First-principles data

| Crystal | System | Functional | Remark | Log10 of the zero-point-corrected reverse rate per second (at 125 °C) | Log10 of the zero-point-corrected reverse rate per second (at 400 °C) |
|---|---|---|---|---|---|
| near-interfacial V_O in an amorphous ZrO2/Al2O3 bilayer, both layers amorphous | 1.9 Å into the amorphous Al2O3 from interface 1, total charge +1, reaction: H in the O vacancy → the vacancy + H on a nearby anion | HSE06 + transition-state theory with a kT/h prefactor | one path at one site in one model; the products have a lower arrangement; not checked against measurements | -0.7 | 5.1 |
| an O vacancy near the interface of amorphous SiO2 on amorphous InGaZnO4 (model 2) | 0.5 Å into the amorphous InGaZnO4 from interface 1, total charge +2, reaction: H in the O vacancy + H on a nearby anion → the vacancy + H2 | HISS + transition-state theory with a kT/h prefactor | one path at one site in one model; an end point may not be fully relaxed; not checked against measurements | 1.1 | 6.1 |
| C dangling bond back-bonded to three Si atoms near the interface of SiO2 on the polar faces of 4H-SiC (model 3) | 0.8 Å into the 4H-SiC from interface 2, the C face, (000-1), of 4H-SiC against SiO2, total charge +1, reaction: C-H → bare C + H in a nearby bond | r²SCAN + transition-state theory with a kT/h prefactor | one path at one site in one model; the bonds that change differ from those named; the same calculation in HSE06 missed its lab check | 4.4 | 8.1 |
| regular O site near the interface between amorphous In3GaZn2O8 and amorphous HfO2 on top of it | 1.7 Å into the amorphous In3GaZn2O8 from interface 1, total charge +1, reaction: O-H → H on another O, sought towards the channel's middle | HSE06 + transition-state theory with a kT/h prefactor | one path at one site in one model; the products have a lower arrangement; not checked against measurements | 8.8 | 10.7 |